First-principles data

r2SCAN+rVV10 run on SnO2(110) (rutile, fluorinated, F coverage 9.3 nm⁻²), ligand transfer F* + HCl → Cl* + HF, which hands Cl to a top Sn atom (originally bonded to 5 O and 1 F), 1.29 nm² cell (remark: sensitive to the slab's thickness) finished: Cl-Sn distance at the transition state (a bond that the reaction forms) = 2.81 Å, H-F distance at the transition state (a bond that the reaction forms) = 1.16 Å, H-Cl distance at the transition state (a bond that the reaction breaks) = 1.51 Å, F-Sn distance at the transition state (a bond that the reaction breaks) = 2.13 Å, lower bound on the transition state's imaginary frequency = 288 cm-1
RPBE//r2SCAN+rVV10 run on Ge(111) with one H on every top Ge atom after H→F exchange of 7.2 per nm², removal of one surface atom as GeF(g), 1.25 nm² cell (remark: not checked against measurements; an upper bound) finished: removal energy (at the easiest site found, with any ligands taken from the surface) = 2.77 eV
rev-vdW-DF2 run on amorphous SiO2 with 4.1 OH/nm², band of the Si-O stretch of OH bonded to Si (mixed with the motion of the slab's own bonds; the lower in wavenumber of 2 such; 4 modes per cell) at the reacting site before the step O-H* + O-Ru(C5H5)* → (O)2Ru* + CpH (earlier: RuCp2 binds at O-H and loses Cp as CpH), 1.5 nm² cell (remark: not checked against measurements; one small patch, and a learned potential made the glass) finished: infrared intensity (per cell, field normal to the surface) = 81 km/mol
r2SCAN+rVV10 run on hydrogenated a-SiC containing 42 atom % H (Si40C44H60 supercell), reaction Si-H + CH3OH → Si-OCH3 + H2 of one molecule with one Si-H bond, at one 1.48 Å bond picked as typical, with the attacked Si bonded to 1 H and 3 C, and the leaving H to 1 Si (remark: the glass is a bond-switching model) finished: zero-point correction to the energy of the molecule beside the bond before it reacts (relative to the free gas and the empty glass) = 0.07 eV, zero-point correction to the transition-state energy (relative to the free gas and the empty glass) = -0.07 eV, zero-point correction to the reaction energy (from the free gas and the empty glass, with the by-product removed to the gas) = -0.15 eV
DFT-r2SCAN run on amorphous Ga-Zn oxide (Ga:Zn = 2:1), Ga atom (with a share of the trapped electrons; neighbours O at 1.89, 1.89 and 1.94 Å; nearest metal Ga at 2.43 Å; 1.22 Å from the defect) at an O vacancy holding one H (charge -1; as H on metal; the missing O was bonded to 3 Ga; nearest metals Ga at 1.2 Å, Ga at 1.8 Å, Ga at 2.8 Å, Ga at 2.9 Å and Zn at 3.5 Å) (remark: not checked against measurements; a learned potential made the glass; metals trap two of the electrons; without the cell's charged background, about 0.2 eV higher per unit of positive charge; with the core hole its sign may differ) finished: initial-state Ga 1s binding-energy shift (relative to its element's mean in the defect-free film) = -0.01 eV, initial-state Ga 1s binding-energy shift (relative to the same atom without the defect) = -0.14 eV
DFT-r2SCAN run on BN (boron nitride) [P63mc, hexagonal], wurtzite structure, in tension along [10-10], other stresses relaxed finished: strain energy (at 1% tensile strain) = 1.7 meV/atom, strain energy (at 2.5% tensile strain) = 10.4 meV/atom, strain energy (at 5% tensile strain) = 39.6 meV/atom, strain energy (at 7.5% tensile strain) = 84.2 meV/atom, strain energy (at 8.8% tensile strain) = 110.9 meV/atom, strain energy (at 10% tensile strain) = 139.7 meV/atom
PBE0-D3(BJ)/SMD//B3LYP-D4 run on the aqueous oxidation of the Ge-Si bond of Ge(OH)F2-SiH3 (a cluster model of SiGe) by peracetic acid, 3 further explicit waters, etchant at 1 mol/L, multistep oxidation (remark: this method missed its lab check; the change with temperature is unreliable; B3LYP-D4 and ωB97M-V disagree, so the saddle may be misplaced; ωB97M-V's barriers for Ge and SiGe are far above those from measured etch rates) finished: log10 of the Eyring rate per bond in s⁻¹ (80 °C, 1 mol/L of etchant) = 6.8
r2SCAN+rVV10 run on short-circuited TiN(111)/Hf0.5Zr0.5O2(001)/TiN(111) capacitor with a polar Pca2_1 film and Ti-terminated electrodes, 8 cation planes thick, ordered alloy, rock-salt TiN strained to fit the film, single domain, polarization counted from cubic fluorite, with Al in place of all the outermost cations and 1/2 O removed for each outermost cation at its top interface (remark: not checked against measurements; an interface reacted) finished: difference between the polarities in the two interfaces' mean electron barrier (polarized up minus down) = -0.23 eV, energy difference between the polarities (polarized up minus down) = -0.50 J/m², voltage on the top electrode that makes both polarities equally stable (to first order) = 0.56 V
DFT-PBEsol run on bare Ru(0001), band of the W-F stretch of F bonded to Ru and W (2 modes per cell) at the reacting site after the step WF4* → WF3* + F* (earlier: WF6 dissociates at its bond to F, then the fragment gives F to the face), 1.0 nm² cell (remark: not checked against measurements; the product may have lower forms) finished: infrared intensity (per cell, field normal to the surface) = 1.6 km/mol
DD-PBE0 on HSE06 geometries run on ordered Hf0.5Zr0.5O2 [Pc, monoclinic], complex formed by a Ta-on-Hf substitution and a La-on-Hf substitution, polar orthorhombic phase, Hf and Zr in alternate (001) planes, charge -1, spin 1/2, about C1 symmetry, nucleus: Ta with 7 O at 1.97 to 2.32 Å, part of the defect and with the most spin (remark: transition-metal guests' couplings missed their lab check; the orbital term is left out, and may be large; the isotropic part lacks core polarization) finished: axial ¹⁸¹Ta hyperfine coupling b (A∥ = a + 2b) = -73.4 MHz
RPBE on rescaled r2SCAN geometries run on Ir (iridium) [Fm-3m, cubic], Mn_Ir + H_i defect complex, 108-site supercell, 3.28 Å apart, sharing 3 host neighbours, H beside 6 Ir (remark: not checked against measurements) finished: binding energy (positive if they attract) = 0.034 eV
DFT-r2SCAN run on vacant O site near the interface of SiO2 on the (110) surface of Si0.75Ge0.25 strained to Si, 2.4 Å into the amorphous SiO2 from interface 1, at a site bonded to 2 Si, Fermi level at the VBM of Si0.75Ge0.25, against O2 molecules (remark: one site in one model; not checked against measurements) finished: formation energy (charge +1) = 8.46 eV, formation energy (charge 0) = 5.65 eV
LAK on r2SCAN geometries run on amorphous 10:1:1 indium-gallium-zinc oxide, Zn atom (bonded to 4 O and 1 H; to 4 O without the defect; 2.16 Å from the defect) at interstitial H (charge -1; as H on metal; nearest metals In at 1.8 Å, Zn at 2.2 Å, In at 2.8 Å, In at 3.2 Å and In at 3.2 Å) (remark: such values missed their lab check; a learned potential made the glass; usually not the lowest form at this charge; includes a lasting rearrangement of the glass) finished: quadrupole coupling C_Q of ⁶⁷Zn = -17.9 MHz
r2SCAN-D4/SMD//B3LYP-D4 run on wet-etch step in which HF in water breaks the Si-O bond of the SiO2 cluster model Si(OH)3-OSi(OH)3, no further explicit waters, etchant at 1 mol/L, associative path (remark: this method missed its lab check; the change with temperature is unreliable) finished: log10 of the Eyring rate per bond in s⁻¹ (80 °C, 1 mol/L of etchant) = -0.8
DFT-r2SCAN run on amorphous Ga-Zn oxide (Ga:Zn = 1:1), O atom (bonded to 2 Ga and 1 Zn; to 2 Ga and 2 Zn without the defect; 3.04 Å from the defect) at an O vacancy (charge +2; the missing O was bonded to 2 Ga and 1 Zn; nearest metals Zn at 2.5 Å, Ga at 2.9 Å, Ga at 2.9 Å, Zn at 2.9 Å and Ga at 3.1 Å) (remark: such values missed their lab check; a learned potential made the glass; includes a lasting rearrangement of the glass) finished: quadrupole coupling C_Q of ¹⁷O = 5.40 MHz, field-gradient asymmetry η = 0.69
r2SCAN + T-matrix and Boltzmann transport run on wurtzite gallium nitride [P63mc, hexagonal], interstitial Na, charge +1, no free-carrier scattering, 1e20 defects/cm³ (remark: this method missed its lab check on dopants that give free carriers; the defect's scattering is probably a little low) finished: lattice thermal conductivity at 300 K (perpendicular to c) = 146 W/(m K), lattice thermal conductivity at 300 K (along c) = 140 W/(m K)